Calculated properties

Within r2SCAN+rVV10, the band of the Si-H stretch of SiH bonded to three Si (2 modes per cell) beside the reacting site before the step Si2H6(g) → SiH3* + SiH3* (at two bonded surface atoms (bare Ge and bare Ge)) on otherwise H-terminated Si(110) (slab model with a cell area of 1.3 nm²) is found to have an intensity-weighted band centre (harmonic) of 2141 cm-1, an anharmonic wavenumber ν̃_anh (Morse approximation) of 2061 cm-1 and a harmonic band position after H → D exchange of 1539 cm-1. Within rev-vdW-DF2, the band of the bend of CH bonded to two C and Hf (mixed with the bend of OH bonded to two Hf; the 6th highest in wavenumber of 6 such; 7 modes per cell) at the reacting site after the step O-H* + HfCp2Cl2 → O-Hf(C5H5)2Cl* + HCl on hydroxylated m-HfO2(-111) with 2.3 terminal and 2.3 bridging OH groups per nm² (slab model with a cell area of 1.3 nm²) (remark: not checked against measurements; the product may have lower forms) is found to have a surface-normal component of the infrared intensity per cell of 100 km/mol. gaseous RhCp(chd) (name: (1,3-cyclohexadiene)(cyclopentadienyl)rhodium) was studied in G0W0@ωB97X-D3(BJ)//ωB97X-D3(BJ) (remark: not checked against measurements), where its binding energy of occupied level 13 counted down from the HOMO, degenerate levels counted once equals 14.3 eV, its binding energy of occupied level 14 counted down from the HOMO, degenerate levels counted once equals 15.3 eV, its binding energy of occupied level 15 counted down from the HOMO, degenerate levels counted once equals 16.3 eV, its binding energy of occupied level 16 counted down from the HOMO, degenerate levels counted once equals 16.9 eV, its binding energy of occupied level 17 counted down from the HOMO, degenerate levels counted once equals 17.5 eV and its binding energy of occupied level 18 counted down from the HOMO, degenerate levels counted once equals 17.8 eV. Within LDA, wurtzite AlN with Zn on 8.33% of the cation sites and Ti on 8.33% of the cation sites ((0001) film at +3% biaxial strain, one quasi-random Al40Zn4Ti4N48 cell, lowest unconstrained path found for polarization reversal in 48 formula units) (remark: not checked against measurements) is found to have an energy barrier to polarisation reversal, ΔEb of 67.3 meV per formula unit. A pair made of C replacing Al and La replacing Al (C_{Al}–La_{Al}) in alpha-alumina (charge -1, C1 symmetry, local vibrational mode: the highest of 2) was studied in r2SCAN (remark: its lab check passed, but had no case like this), where its ν_harm equals 1126 cm-1 and its harmonic vibrational wavenumber after ¹²C → ¹³C isotopic substitution of the defect's C equals 1102 cm-1. An interstitial O atom (O_{i}) in β-silicon nitride (net charge -2 e) was studied in r2SCAN + T-matrix (remark: not checked against measurements; the defect's scattering is probably a little low; a charged defect's resonance can depend on the cell's size; this method makes the pure crystal's conductivity far too high), where its lowest resonant phonon-scattering frequency, sharp or broad, from the scattering phase shifts equals 6.5 THz. Within r2SCAN on r2SCAN+rVV10 geometries, a C atom (in C2H5O; bonded to 2 H, O and C) of the adsorbed product of the step OH* + EtOH → OEt* + H2O on hydroxylated β-Ga2O3(010), with 5.8 terminal OH and 5.8 bridging OH per nm² (coverage 0.73 per nm²) (remark: the product may have lower forms) is found to have a net Bader charge of the carbon atom in the ground state of 0.57 e, a Bader charge of C with the core hole (hole charge included) of -0.56 e and a Bader electron gain ΔN of the adsorbate in response to core ionization (overestimates the transferred charge) of 0.17. HCO adsorbed on Ru(0001) with a precoverage of 5.9 C2H5 nm⁻² (periodic surface cell of 1.02 square nanometres) was studied in rev-vdW-DF2 (remark: this method missed its lab check on clean surfaces; the layer rearranges into a higher form than its reference, and a lower one may exist; an adsorbed state may be short-lived), where its energy of formation from CH4(g), H2O(g) and H2(g) equals 1.72 eV and its change in adsorption energy relative to the clean surface (positive = weaker binding) equals 0.58 eV. The reaction 1/2 O2(g) → O(surface) on 4H-SiC(000-1) slab whose top C atoms each carry one H, after adsorbing 6.1 O per nm² (in-plane supercell area: 0.98 nm2) was studied in r2SCAN+rVV10 (remark: this method missed its lab check on metals; a rebuilt layer, which a real surface needn't reach; on the hexagonally stacked one of this polytype's two terraces; this coverage is unstable against its neighbours, or a lower structure was missed), where its mean reaction energy between zero coverage and this coverage equals -2.39 eV and its avg. reaction energy, initial coverage 2.0 nm⁻², final coverage as stated equals -2.52 eV. An ordered monolayer of the carboxylic acid C12H25NO2 (R-COOH → RCOO* + ½ H2, R = 11-aminoundecyl) on bare Ir(111) was studied in rev-vdW-DF2 (remark: this kind of calculation missed its lab check), where its surface density that minimises the energy per adsorbed molecule (3.93, 4.49 and 5.24 compared) equals 4.49 molecules/nm². Within HSE06-D3(BJ)//r2SCAN+rVV10 with a ωB97M-V cluster correction, the etch step (*NH)Si(CH3)3 + HF(g) → *NH2 + SiF(CH3)3(g) (HF breaking the last Si-N back bond) on α-cristobalite SiO2(101) surface with 4.9 single silanols/nm² (lateral cell size: 1.63 nm²) (remark: not checked against measurements; a proton is already shared or passed in the adsorbed state) is found to have an initial-state adsorption energy Ead (negative for binding) of -0.69 eV. The reaction B-C + CH3OH → B-OCH3 + H-C of one molecule with one B-C bond in amorphous SiBCN with 8% H (modelled as Si28B24N54C8H10) (at one 1.65 Å bond picked for a low transition state, with the attacked B bonded to 2 N and 1 C, and the leaving C to 3 B and 1 Si at angles of 103°, 113° and 117° to the bond, in the product) was studied in r2SCAN+rVV10 (remark: the glass is a bond-switching model), where its B–C distance for the scissile bond (attacked to departing atom) equals 3.06 angstrom, its distance between the attacked B and the O of the molecule equals 1.36 angstrom, its separation of the migrating hydrogen from the molecule-derived oxygen equals 2.83 angstrom and its interatomic distance between the departing C and the migrating H equals 1.09 angstrom. Within HSE06 on r2SCAN geometries, an H atom (of a hydroxyl; nearest O at 1.008 and 1.62 Å; its O has In at 2.11 Å (which has 6 O), Zn at 2.13 Å (5 O)) at interstitial H (charge +1; as a hydroxyl; nearest metals In at 2.5 Å, In at 2.6 Å, Zn at 2.6 Å, In at 2.7 Å and Zn at 2.7 Å) in amorphous In-Ga-Zn oxide (In:Ga:Zn = 5:1:3) (remark: such values missed their lab check, which had only other elements; a learned potential made the glass) is found to have a ²H C_Q of 0.174 MHz and an EFG tensor asymmetry of 0.01. Within DD-r2SCAN, N replacing O (N_{O}) in baddeleyite (zirconia) (3-fold Zr-coordinated O site, mean distance 2.09 Å, total magnetic moment 0 μB for q = +3 and 1 μB for q = +2, metastable configuration for q = +3) (remark: one charge is never the lowest (negative U); a lower electronic state was found; the host also self-traps holes; such barriers missed their lab check, and real ones can be far lower) is found to have a classical barrier for hole capture at charge state +2 (configuration-coordinate diagram) of 0.04 eV and an Eb (Marcus), hole capture, q = +2 of 0.05 eV. Within PBE0-D3(BJ)//ωB97X-D3(BJ), the gas-phase dissociation S(NMe2)2 → S(NMe2) + NMe2 (remark: not checked against measurements) is found to have a bond dissociation energy at 0 K of 1.96 eV. the gas-phase reaction Ru(CO)4 → Ru(CO)3 + CO was studied in a collision-limit estimate on ωB97M-V//PBE0-D3(BJ) (remark: not checked against measurements), where its common logarithm of an upper bound on the high-pressure-limit rate constant in s⁻¹ at 200 °C equals 0.7.